DFT results

1. rutile GeO₂, Ge-site Y, global-minimum configuration found for each charge state: HSE06 (remark: not checked against measurements) transition level above valence band (0/-1) 0.31 eV, pressure coefficient of the transition level's height above the valence band (0/-1) -1 meV/GPa, pressure coefficient of the transition level's depth below the conduction band (0/-1) 54 meV/GPa
2. Hf adatom defect on a suspended 1T-HfSe₂ monolayer: r2SCAN+rVV10 + SOC (remark: such values missed their lab check) transition level above valence band (+2/+1) 0.15 eV, transition level below conduction band (+2/+1) 0.63 eV, transition level relative to the vacuum level (+2/+1) -5.56 eV, transition level above valence band (+1/0) 0.32 eV, transition level below conduction band (+1/0) 0.46 eV, transition level relative to the vacuum level (+1/0) -5.39 eV
3. beta-Si₃N₄, Si–vacancy complex (Si_N–V_N), at N sites with 3 Si neighbors (average 1.73 Å) and 3 Si neighbors (average 1.74 Å), spin moment 1 μB in the +3 charge state and 0 μB in the +2 charge state: DD-r2SCAN (remark: the pair isn't bound at some charges) transition level above valence band (+3/+2) 0.65 eV, transition level below conduction band (+3/+2) 6.30 eV
4. bixbyite In₂O₃, In-site Mo, global-minimum configuration found for each charge state: r2SCAN (remark: not checked against measurements) transition level above valence band (+3/+2) 1.05 eV, pressure coefficient of the transition level's height above the valence band (+3/+2) -20 meV/GPa, pressure coefficient of the transition level's depth below the conduction band (+3/+2) 54 meV/GPa
5. anatase TiO₂, Ag interstitial defect: r2SCAN with HSE06 band edges (remark: a lower state may be missing; less sure for a partly filled d or f shell; the host's gap is unsure) transition level above valence band (+3/+2) 1.68 eV, transition level below conduction band (+3/+2) 1.95 eV, transition level above valence band (+2/+1) 1.95 eV, transition level below conduction band (+2/+1) 1.68 eV
6. MgAl₂O₄ spinel, Mg-site Na: DD-RSH-CAM (remark: a lower state may be missing; the carriers may be the host's own; a charge may not be stable; the host's gap may be too wide; this method missed its lab check) transition level above valence band (+1/0) 2.08 eV, transition level below conduction band (+1/0) 7.16 eV
7. MgO (Fm-3m, #225), Mg-site Be: r2SCAN with HSE06 band edges + a polaron self-interaction correction (remark: the host's gap may be too narrow) transition level above valence band (+1/0) 0.96 eV, transition level below conduction band (+1/0) 5.58 eV
8. 3C-SiC, C-site Pt: DD-RSH-CAM (remark: spin-orbit coupling matters here, and is left out; less sure for a partly filled d or f shell; a charge may not be stable) transition level above valence band (+2/+1) 1.97 eV, transition level below conduction band (+2/+1) 0.48 eV, transition level above valence band (+1/0) 2.16 eV, transition level below conduction band (+1/0) 0.29 eV
9. zeta-Nb₂O₅, Ru interstitial defect: HSE06 (remark: a lower state may be missing; less sure for a partly filled d or f shell; a charge may not be stable; an unsure finite-size correction; the carriers may be the host's own; the host's gap is unsure; this method missed its lab check) transition level above valence band (+6/+5) 0.21 eV, transition level below conduction band (+6/+5) 3.96 eV
10. monoclinic ZrO2 (P21/c), vacancy of Zr, net spin 0 μB at charge 0 and 1 μB at charge -1: HSE06 transition level above valence band (0/-1) 1.99 eV, transition level below conduction band (0/-1) 3.30 eV
11. alpha-Al₂O₃ (R-3c, #167), Al-site Ca: DD-RSH-CAM (remark: a lower state may be missing; a charge may not be stable; the carriers may be the host's own; the host's gap may be too wide; this method missed its lab check) transition level above valence band (+1/0) 2.10 eV, transition level below conduction band (+1/0) 7.88 eV
12. hexagonal La2O3 (P-3m1), Mn on La's site, net spin 3 μB at charge +1 and 4 μB at charge 0, in a metastable form at charge 0: DD-r2SCAN (remark: one charge is never the lowest (negative U)) transition level above valence band (+1/0) 1.99 eV, transition level below conduction band (+1/0) 4.04 eV